Calculations on a regular Si-Si bond with added 2 H near the interface of nitrided SiO2 on Si(001) (1.2 angstroms inside the silicon from interface 1) with HSE06 hybrid DFT (remark: one site in one model; this method missed its lab check) yield a Fermi-contact term A_iso for Si-29, atom of highest spin density, q = +1 of -256.6 MHz.
Calculations on an O atom (neighbours In at 2.15 Å (which has 6 O), In at 2.15 Å (5 O), In at 2.22 Å (6 O), In at 2.60 Å (5 O)) in amorphous In2O3 (defect-free, quenched sample 1, 1 eV broadening, energy scale calibrated to ZnO's measured peak) with r2SCAN with half a core hole (remark: not checked against measurements; a learned potential made the glass) yield a X-ray absorption cross-section σ at O K-edge peak 1 of 3 of 1.02 Mb, a σ_abs at O K-edge peak 2 of 3 of 0.98 Mb and an O K-edge XAS peak height (absolute cross section, 3rd of 3 peaks) of 0.94 Mb.
With r2SCAN+rVV10, we obtain for tricarbonyl(1,3-cyclohexadiene)ruthenium adsorbed on a full inhibitor layer of acetylacetone (enol) (bound by Hacac → C5H7O2* + ½ H2; 3.4 per nm²), less one molecule per cell, on bare TiN(100) (1.78 nm² cell) (remark: its electronic state is in doubt) a shortest H(molecule)–H(inhibitor) distance of 2.11 Å, a Δz of the precursor's Ru from the undisturbed layer's top heavy atom, positive above it of 3.3 Å and a net molecular charge in the adsorbed state (Bader partitioning) of -0.01 e.
Calculations on an O atom (bonded to 3 In; 2.71 Å from the defect) at an O vacancy holding one H (charge +1; as H on metal; the missing O was bonded to 1 In and 3 Zn; nearest metals Zn at 1.9 Å, Zn at 2.0 Å, Zn at 2.1 Å, Zn at 2.7 Å and In at 3.0 Å) in indium zinc oxide (amorphous, 1 In per 1 Zn) with r2SCAN meta-GGA (remark: not checked against measurements; a learned potential made the glass; includes a lasting rearrangement of the glass; without the cell's charged background, about 0.2 eV higher per unit of positive charge; with the core hole its sign may differ) yield an initial-state ΔBE(O 1s) vs. the O mean in the defect-free film of -0.07 eV and an O 1s BE shift (initial state only, same atom, defective minus pristine) of -0.21 eV.
With r2SCAN meta-GGA, we obtain for an O atom (bonded to 2 In and 2 Zn; 2.67 Å from the defect) at interstitial H (charge -1; as H on metal; nearest metals Zn at 1.7 Å, In at 2.0 Å, In at 2.8 Å, In at 3.0 Å and Zn at 3.1 Å) in amorphous InGaZnO_x (In/Ga/Zn molar ratio 5/1/6) (remark: not checked against measurements; a learned potential made the glass; usually not the lowest form at this charge; without the cell's charged background, about 0.2 eV higher per unit of positive charge; with the core hole its sign may differ) an initial-state ΔBE(O 1s) vs. the O mean in the defect-free film of 0.71 eV and an O 1s BE shift (initial state only, same atom, defective minus pristine) of 0.02 eV.
With r2SCAN-D4//ωB97X-D3(BJ), we obtain for the gas-phase electron-impact dissociative ionization e + PHBr → PBr⁺ + H + 2e (remark: not checked against measurements) a thermochemical onset at 0 K of 12.08 eV.
Calculations on SiH2 on Si-terminated CoSi2(111) with r2SCAN+rVV10//rev-vdW-DF2 (remark: the same calculation in rev-vdW-DF2 missed its lab check) yield a formation energy with SiH4(g) and H2(g) as reference states of -0.97 eV.
With HSE06 ΔSCF on r2SCAN geometries, we obtain for S on Si's site next to interstitial H in diamond cubic Si (space group Fd-3m) (charge +1, atom: S with 3 Si at 2.33 Å, part of the defect) (remark: such values missed their lab check, which had only other elements; one k-point can split like atoms by about 0.3 eV; less sure, as charge may have moved towards the hole) a S 2p XPS chemical shift vs. S on the Si site (q = 0) of 0.63 eV.